Relaxed structures from a DFT study of Sb on Al's site at the Sb core of the 90° Shockley partial in AlSb (F-43m)

They can include metastable forms and reference structures, such as a clean host or a free molecule. Learned potentials proposed many of the starting structures, and made any amorphous part.

The defect in the dipole's cell (Al287Sb289, charge -1, net moment 1 μB), relaxed in r2SCAN:
576
Lattice="21.3824 -21.4636 0.0156 23.9224 21.4636 -0.0279 0 0 17.4789" pbc="T T T"
Sb 22.245 -18.342 0.012
Al 24.743 -17.433 0.015
Sb 24.636 -14.754 0.009
Al 19.575 -13.877 0.009
Sb 11.952 -11.21 0.013
Sb 19.553 -11.194 0.008
Sb 27.101 -11.142 0.002
Al 22.082 -10.295 0.007
Sb 22.125 -7.616 0.01
Sb 29.65 -7.586 0.002
Al 9.378 -6.673 0.015
Al 17.093 -6.709 0
Al 24.649 -6.71 0.007
Al 32.163 -6.701 0.016
Sb 39.521 -4.174 0.008
Sb 9.287 -3.993 0.018
Sb 24.774 -4.033 0.01
Sb 32.275 -4.02 0.033
Al 4.188 -3.119 0.012
Al 19.792 -3.142 0.003
Al 27.297 -3.119 0.008
Sb 20.155 -0.48 -0.001
Sb 27.586 -0.446 0.007
Al 1.254 0.451 0.026
Al 30.107 0.485 -0.01
Sb 38.533 2.999 0.012
Sb 23.011 3.113 0.002
Sb 30.585 3.13 0.008
Sb 15.628 3.258 -0.007
Al 25.542 4.034 0.008
Al 18.121 4.071 0.004
Sb 18.199 6.725 0.006
Sb 25.677 6.71 0.002
Sb 33.287 6.658 0.026
Al 35.849 7.533 -0.004
Al 20.701 7.602 0
Al 28.209 7.609 0.009
Sb 20.732 10.266 0.003
Sb 28.261 10.288 0
Al 15.723 11.117 0.02
Al 23.232 11.179 -0.005
Al 30.794 11.18 0.009
Sb 23.2 13.852 -0.009
Sb 30.776 13.865 -0.007
Al 18.205 14.642 -0.002
Al 25.707 14.758 -0.012
Sb 25.6 17.432 -0.021
Al 20.574 18.301 -0.015
Sb 3.803 -0.452 0.095
Al 8.669 0.432 0.06
Al 33.183 3.958 0.1
Sb 15.706 13.771 0.057
Al 34.8 -3.151 0.192
Al 15.092 0.669 0.322
Sb 35.489 -0.552 0.601
Al 12.729 0.662 1.405
Sb 13.328 -3.902 2.018
Al 13.267 -6.61 2.114
Sb 37.991 -0.705 2.121
Sb 31.339 -0.482 2.121
Al 42.815 0.455 2.148
Sb 11.932 3.171 2.058
Al 7.065 4.082 2.14
Al 14.376 4.149 2.149
Al 9.474 7.644 2.119
Sb 18.468 -18.344 2.184
Al 20.982 -17.434 2.193
Sb 20.863 -14.759 2.19
Sb 28.365 -14.719 2.169
Al 15.741 -13.913 2.194
Al 23.378 -13.862 2.19
Sb 15.745 -11.206 2.186
Sb 23.344 -11.186 2.188
Sb 30.833 -11.166 2.166
Al 18.286 -10.296 2.196
Al 25.854 -10.276 2.19
Al 33.352 -10.34 2.178
Al 10.696 -10.249 2.203
Sb 33.351 -7.692 2.181
Sb 18.332 -7.605 2.203
Sb 25.89 -7.604 2.188
Sb 10.714 -7.532 2.194
Al 20.876 -6.716 2.197
Al 28.405 -6.713 2.182
Sb 5.507 -3.992 2.204
Sb 21.008 -4.036 2.206
Sb 28.51 -4.038 2.182
Al 38.328 -3.328 2.222
Al 31.022 -3.153 2.192
Al 15.973 -3.079 2.162
Al 23.55 -3.125 2.196
Al 8.032 -3.041 2.241
Sb 23.844 -0.454 2.207
Al 19.037 0.43 2.223
Al 26.376 0.476 2.189
Sb 4.606 3.117 2.182
Sb 19.286 3.103 2.19
Sb 26.79 3.135 2.196
Al 37.148 3.854 2.183
Al 21.793 4.014 2.193
Al 29.359 4.027 2.218
Sb 37.122 6.583 2.175
Sb 21.922 6.688 2.187
Sb 29.479 6.71 2.196
Sb 14.445 6.792 2.183
Al 16.96 7.599 2.189
Al 24.432 7.609 2.188
Al 32.04 7.572 2.228
Sb 16.977 10.253 2.2
Sb 24.484 10.287 2.183
Sb 32.085 10.277 2.194
Al 19.478 11.137 2.19
Al 27.002 11.197 2.184
Sb 19.451 13.798 2.194
Sb 26.987 13.877 2.177
Al 21.935 14.731 2.178
Al 29.511 14.79 2.18
Sb 21.828 17.402 2.171
Al 24.31 18.324 2.163
Sb 23.957 20.995 2.167
Al 35.851 -6.842 2.277
Sb 16.543 -0.457 2.257
Al 5.12 0.463 2.252
Sb 34.497 3.01 2.271
Sb 35.842 -4.196 2.382
Sb 7.72 -0.366 2.412
Al 33.867 0.372 2.508
Sb 12.769 -0.41 3.934
Sb 14.51 -7.532 4.338
Al 12.171 -3.009 4.263
Sb 41.601 -0.471 4.32
Al 30.127 0.449 4.28
Al 39.05 0.448 4.285
Sb 15.54 3.107 4.314
Al 41.1 4.017 4.34
Al 10.732 4.124 4.267
Sb 10.717 6.781 4.293
Sb 22.247 -18.339 4.379
Al 24.748 -17.435 4.382
Sb 17.067 -14.766 4.373
Sb 24.626 -14.763 4.376
Al 19.596 -13.868 4.376
Al 27.126 -13.862 4.37
Sb 11.96 -11.198 4.382
Sb 19.568 -11.188 4.374
Sb 27.08 -11.195 4.371
Al 22.095 -10.292 4.374
Al 29.585 -10.318 4.358
Al 14.488 -10.244 4.361
Sb 29.586 -7.664 4.368
Sb 22.138 -7.615 4.374
Al 32.106 -6.874 4.367
Al 17.074 -6.67 4.386
Al 24.659 -6.705 4.372
Al 9.461 -6.548 4.385
Sb 32.11 -4.24 4.355
Sb 39.536 -4.147 4.423
Sb 17.17 -3.981 4.398
Sb 24.79 -4.03 4.371
Sb 9.492 -3.816 4.391
Al 4.162 -3.128 4.377
Al 19.76 -3.12 4.39
Al 27.313 -3.122 4.365
Sb 3.793 -0.458 4.374
Sb 27.603 -0.451 4.352
Al 15.266 0.419 4.414
Al 22.67 0.449 4.425
Al 1.266 0.459 4.358
Sb 23.019 3.116 4.381
Sb 30.649 3.095 4.392
Sb 38.565 3.096 4.351
Sb 8.238 3.26 4.358
Al 18.043 3.995 4.364
Al 25.549 4.041 4.379
Sb 33.314 6.632 4.421
Sb 18.164 6.667 4.37
Sb 25.689 6.72 4.371
Al 13.212 7.649 4.364
Al 20.67 7.566 4.369
Al 28.222 7.63 4.373
Al 35.866 7.55 4.364
Sb 20.718 10.235 4.368
Sb 13.209 10.297 4.369
Sb 28.287 10.317 4.365
Al 15.733 11.105 4.391
Al 23.216 11.164 4.367
Al 30.825 11.233 4.367
Sb 15.726 13.751 4.422
Sb 23.192 13.838 4.362
Sb 30.844 13.936 4.357
Al 18.211 14.659 4.391
Al 25.695 14.749 4.358
Sb 25.583 17.422 4.35
Al 20.586 18.318 4.357
Sb 20.123 -0.457 4.472
Al 33.281 3.919 4.466
Al 34.549 -3.307 4.55
Al 8.832 0.672 4.695
Sb 34.049 -0.684 5.031
Al 11.188 0.657 5.782
Sb 31.414 -0.649 6.333
Sb 11.905 3.172 6.435
Sb 15.772 -11.163 6.543
Sb 30.834 -11.175 6.543
Al 13.263 -6.607 6.544
Sb 13.317 -3.899 6.538
Al 30.986 -3.276 6.533
Sb 37.974 -0.52 6.468
Al 42.838 0.458 6.502
Al 14.398 4.041 6.512
Al 29.368 4.033 6.547
Sb 14.428 6.71 6.533
Sb 37.19 6.689 6.548
Al 9.479 7.629 6.496
Sb 24.478 10.278 6.55
Al 26.996 11.186 6.546
Sb 26.975 13.863 6.541
Al 21.94 14.733 6.547
Al 29.497 14.767 6.535
Sb 21.842 17.41 6.54
Al 24.325 18.334 6.54
Sb 24.005 21.012 6.532
Sb 18.463 -18.342 6.563
Al 20.981 -17.438 6.568
Sb 20.862 -14.761 6.566
Sb 28.36 -14.714 6.572
Al 15.796 -13.853 6.558
Al 23.377 -13.868 6.565
Sb 23.338 -11.191 6.563
Al 18.312 -10.278 6.558
Al 25.847 -10.288 6.555
Al 33.344 -10.319 6.573
Al 10.698 -10.243 6.566
Sb 33.342 -7.669 6.58
Sb 18.356 -7.597 6.554
Sb 25.875 -7.618 6.56
Sb 10.713 -7.53 6.567
Al 35.857 -6.855 6.615
Al 20.898 -6.711 6.56
Al 28.389 -6.747 6.556
Sb 28.468 -4.081 6.558
Sb 5.481 -4.024 6.553
Sb 21.035 -4.036 6.557
Al 38.252 -3.206 6.554
Al 7.994 -3.065 6.557
Al 23.58 -3.124 6.562
Al 15.927 -3.045 6.605
Sb 23.94 -0.46 6.575
Al 18.808 0.442 6.636
Al 4.903 0.452 6.603
Al 26.469 0.475 6.56
Sb 4.596 3.127 6.559
Sb 19.251 3.099 6.558
Sb 26.806 3.141 6.558
Sb 34.738 3.074 6.648
Al 21.771 4.004 6.554
Al 37.28 4.001 6.566
Al 7.065 4.089 6.571
Sb 21.91 6.68 6.554
Sb 29.483 6.717 6.553
Al 16.939 7.565 6.555
Al 24.422 7.601 6.551
Al 32.035 7.602 6.57
Sb 16.972 10.222 6.569
Sb 32.082 10.299 6.553
Al 19.476 11.111 6.556
Sb 19.465 13.77 6.556
Sb 35.83 -4.207 6.672
Sb 7.39 -0.444 6.651
Sb 16.202 -0.372 6.777
Al 35.523 0.483 6.899
Sb 11.157 -0.433 8.292
Al 11.803 -3.032 8.624
Al 39.16 0.422 8.634
Al 30.39 0.456 8.645
Al 10.743 4.108 8.634
Sb 17.067 -14.758 8.75
Al 27.121 -13.813 8.745
Sb 27.094 -11.149 8.744
Al 14.501 -10.271 8.734
Al 22.095 -10.283 8.75
Al 29.607 -10.273 8.728
Sb 14.545 -7.577 8.707
Sb 29.633 -7.606 8.743
Al 17.101 -6.7 8.742
Al 24.665 -6.7 8.75
Sb 39.513 -4.151 8.705
Sb 17.232 -4.023 8.738
Al 19.799 -3.136 8.746
Al 27.336 -3.108 8.746
Sb 20.161 -0.475 8.74
Sb 41.676 -0.48 8.698
Sb 27.783 -0.447 8.686
Al 22.688 0.449 8.73
Sb 8.301 3.123 8.724
Sb 23.01 3.115 8.737
Sb 30.686 3.122 8.701
Sb 38.58 3.069 8.749
Sb 15.623 3.259 8.734
Al 25.54 4.037 8.731
Al 41.104 4.023 8.733
Al 18.114 4.074 8.746
Sb 18.195 6.728 8.746
Sb 25.676 6.713 8.736
Sb 33.318 6.665 8.741
Sb 10.709 6.763 8.68
Al 13.214 7.612 8.719
Al 20.698 7.599 8.741
Al 28.207 7.614 8.73
Al 35.87 7.57 8.732
Sb 13.21 10.266 8.732
Sb 20.735 10.261 8.743
Sb 28.261 10.292 8.732
Al 23.232 11.18 8.735
Al 30.793 11.19 8.736
Sb 23.205 13.853 8.732
Sb 30.776 13.872 8.728
Al 18.204 14.653 8.721
Al 25.711 14.76 8.73
Sb 25.608 17.434 8.724
Al 20.575 18.303 8.718
Sb 22.244 -18.34 8.758
Al 24.743 -17.434 8.758
Sb 24.633 -14.756 8.752
Al 19.596 -13.86 8.754
Sb 11.961 -11.182 8.756
Sb 19.566 -11.177 8.75
Sb 22.139 -7.604 8.752
Al 9.38 -6.671 8.755
Al 32.147 -6.742 8.763
Sb 32.209 -4.068 8.761
Sb 9.287 -3.991 8.758
Sb 24.804 -4.02 8.752
Al 4.194 -3.118 8.755
Sb 3.812 -0.451 8.841
Al 8.668 0.433 8.801
Al 1.267 0.456 8.779
Al 33.295 3.961 8.767
Al 15.728 11.098 8.752
Sb 15.716 13.748 8.778
Al 34.742 -3.297 8.907
Al 15.085 0.67 9.064
Sb 35.274 -0.68 9.314
Al 12.725 0.662 10.148
Sb 37.897 -0.698 10.689
Sb 13.328 -3.9 10.759
Sb 11.93 3.171 10.8
Sb 18.474 -18.34 10.941
Al 20.988 -17.429 10.944
Sb 20.865 -14.755 10.938
Sb 28.365 -14.716 10.912
Al 15.748 -13.904 10.935
Al 23.381 -13.857 10.935
Sb 15.75 -11.198 10.928
Sb 23.349 -11.181 10.932
Sb 30.83 -11.164 10.912
Al 18.291 -10.29 10.937
Al 25.86 -10.269 10.934
Al 33.344 -10.332 10.931
Al 10.698 -10.242 10.946
Sb 33.34 -7.68 10.945
Sb 18.339 -7.6 10.944
Sb 25.901 -7.595 10.933
Sb 10.715 -7.527 10.937
Al 20.884 -6.711 10.938
Al 28.417 -6.701 10.929
Al 13.268 -6.606 10.857
Sb 5.508 -3.993 10.947
Sb 21.022 -4.03 10.944
Sb 28.535 -4.024 10.932
Al 38.292 -3.339 10.904
Al 15.972 -3.077 10.902
Al 23.569 -3.119 10.932
Sb 23.906 -0.451 10.915
Sb 31.415 -0.473 10.912
Al 26.466 0.464 10.858
Al 42.816 0.459 10.901
Sb 4.608 3.118 10.925
Sb 19.285 3.107 10.929
Sb 26.805 3.133 10.902
Al 37.167 3.875 10.927
Al 21.792 4.016 10.928
Al 29.369 4.027 10.882
Al 7.066 4.084 10.882
Al 14.375 4.149 10.891
Sb 37.13 6.598 10.912
Sb 21.922 6.689 10.926
Sb 29.484 6.711 10.904
Sb 14.445 6.791 10.925
Al 9.473 7.646 10.864
Al 16.96 7.6 10.932
Al 24.432 7.609 10.923
Al 32.037 7.594 10.922
Sb 16.976 10.254 10.944
Sb 24.485 10.286 10.922
Sb 32.083 10.293 10.918
Al 19.477 11.137 10.923
Al 27.003 11.196 10.92
Sb 19.45 13.798 10.916
Sb 26.989 13.876 10.918
Al 21.934 14.73 10.915
Al 29.512 14.789 10.92
Sb 21.827 17.401 10.903
Al 24.309 18.325 10.903
Sb 23.956 20.996 10.912
Al 35.861 -6.902 11.002
Al 31.053 -3.144 10.955
Al 8.033 -3.041 10.983
Sb 16.542 -0.456 10.995
Al 19.035 0.433 10.958
Al 5.125 0.464 10.999
Sb 34.507 3.074 10.996
Sb 35.844 -4.272 11.088
Sb 7.724 -0.366 11.154
Al 33.905 0.463 11.257
Sb 12.769 -0.41 12.676
Al 12.171 -3.008 13.004
Sb 41.537 -0.485 13.027
Al 38.929 0.348 13.022
Al 30.103 0.52 12.988
Al 10.733 4.125 13.009
Sb 10.718 6.782 13.035
Sb 22.255 -18.336 13.125
Al 24.755 -17.427 13.126
Sb 17.043 -14.797 13.117
Sb 24.635 -14.753 13.119
Al 19.577 -13.883 13.121
Al 27.135 -13.844 13.112
Sb 11.958 -11.208 13.126
Sb 19.56 -11.2 13.116
Sb 27.099 -11.171 13.113
Al 14.483 -10.252 13.105
Al 22.089 -10.297 13.116
Al 29.604 -10.275 13.102
Sb 22.139 -7.618 13.115
Sb 29.627 -7.608 13.116
Sb 14.509 -7.538 13.079
Al 32.143 -6.758 13.13
Al 17.072 -6.673 13.125
Al 24.662 -6.702 13.115
Al 9.46 -6.549 13.127
Sb 39.524 -4.153 13.111
Sb 32.21 -4.09 13.14
Sb 17.171 -3.983 13.135
Sb 24.8 -4.027 13.113
Sb 9.492 -3.817 13.133
Al 4.159 -3.13 13.119
Al 19.761 -3.12 13.123
Al 27.327 -3.116 13.113
Sb 3.792 -0.46 13.116
Sb 27.601 -0.441 13.081
Al 22.69 0.446 13.13
Al 1.265 0.459 13.101
Sb 38.525 3.017 13.089
Sb 15.543 3.106 13.053
Sb 23.026 3.114 13.109
Sb 30.586 3.154 13.102
Sb 8.24 3.26 13.099
Al 18.046 3.997 13.105
Al 25.559 4.033 13.096
Al 33.175 4.008 13.124
Al 41.065 3.982 13.092
Sb 18.165 6.67 13.113
Sb 25.693 6.714 13.101
Sb 33.284 6.693 13.133
Al 35.857 7.537 13.104
Al 13.212 7.65 13.105
Al 20.672 7.569 13.109
Al 28.226 7.622 13.096
Sb 20.716 10.239 13.106
Sb 13.209 10.298 13.112
Sb 28.288 10.31 13.099
Al 15.733 11.107 13.138
Al 23.217 11.162 13.106
Al 30.825 11.228 13.104
Sb 23.188 13.837 13.101
Sb 30.844 13.932 13.098
Al 18.206 14.656 13.107
Al 25.693 14.746 13.098
Sb 25.579 17.419 13.09
Al 20.573 18.314 13.082
Sb 20.138 -0.458 13.195
Al 15.268 0.419 13.153
Sb 15.722 13.751 13.175
Al 34.702 -3.218 13.26
Sb 35.233 -0.586 13.325
Al 8.834 0.672 13.437
Al 11.19 0.657 14.523
Sb 31.12 -0.486 15.212
Al 42.795 0.439 15.22
Sb 11.909 3.172 15.174
Al 9.481 7.636 15.235
Sb 18.451 -18.357 15.301
Al 20.971 -17.444 15.306
Sb 20.857 -14.767 15.306
Sb 28.364 -14.709 15.312
Al 15.732 -13.929 15.298
Al 23.374 -13.866 15.304
Sb 15.74 -11.22 15.283
Sb 23.342 -11.188 15.303
Sb 30.836 -11.166 15.282
Al 10.695 -10.251 15.308
Al 18.284 -10.311 15.297
Al 25.853 -10.275 15.295
Al 33.343 -10.307 15.309
Sb 33.346 -7.654 15.319
Sb 18.339 -7.623 15.292
Sb 25.89 -7.602 15.301
Sb 10.712 -7.536 15.307
Al 20.882 -6.726 15.297
Al 28.405 -6.71 15.301
Al 13.262 -6.611 15.284
Sb 5.479 -4.029 15.293
Sb 21.022 -4.048 15.292
Sb 28.509 -4.037 15.31
Sb 13.318 -3.902 15.277
Al 38.305 -3.273 15.301
Al 31.031 -3.179 15.322
Al 7.991 -3.066 15.297
Al 23.565 -3.132 15.295
Al 15.928 -3.046 15.342
Sb 37.956 -0.647 15.254
Sb 23.91 -0.466 15.301
Al 4.904 0.451 15.342
Al 26.425 0.479 15.284
Sb 4.601 3.128 15.299
Sb 19.259 3.097 15.295
Sb 26.784 3.142 15.296
Sb 34.451 3.104 15.343
Al 37.179 3.811 15.301
Al 14.401 4.039 15.251
Al 21.781 4.001 15.29
Al 7.068 4.093 15.31
Al 29.334 4.051 15.299
Sb 37.109 6.554 15.288
Sb 14.433 6.708 15.271
Sb 21.915 6.679 15.292
Sb 29.47 6.728 15.295
Al 16.941 7.571 15.298
Al 24.43 7.594 15.288
Al 32.021 7.605 15.319
Sb 16.97 10.23 15.318
Sb 24.48 10.272 15.288
Sb 32.077 10.3 15.298
Al 19.474 11.12 15.293
Al 26.999 11.177 15.285
Sb 19.454 13.781 15.29
Sb 26.974 13.855 15.28
Al 21.932 14.733 15.285
Al 29.496 14.76 15.277
Sb 21.826 17.408 15.273
Al 24.31 18.332 15.274
Sb 23.977 21.009 15.258
Al 35.854 -6.829 15.368
Sb 35.845 -4.186 15.441
Sb 7.39 -0.446 15.391
Al 18.82 0.439 15.365
Sb 16.21 -0.374 15.512
Sb 33.858 0.271 15.628
Sb 11.158 -0.435 17.032
Sb 14.539 -7.592 17.444
Al 11.803 -3.034 17.363
Sb 41.658 -0.489 17.426
Al 39.107 0.347 17.444
Al 10.745 4.108 17.371
Sb 10.711 6.763 17.416
Sb 17.042 -14.789 17.485
Al 27.123 -13.808 17.482
Al 14.489 -10.29 17.471
Al 29.614 -10.258 17.466
Sb 17.226 -4.031 17.475
Al 22.678 0.448 17.47
Sb 8.304 3.122 17.462
Al 41.058 3.989 17.46
Al 13.217 7.61 17.452
Sb 13.214 10.262 17.46
